crystal & system & functional & remark & transition-state energy (relative to the separated reactants) [eV] \\
\hline
clean W(110) surface & reaction Mo(C6H6)2 → C12H11Mo* + H* (by C-H scission), 1.13 nm² cell & RPBE//r2SCAN+rVV10 & r2SCAN+rVV10 missed its lab check on barriers; a structure isn't fully relaxed; crowded by its periodic images & -0.47 \\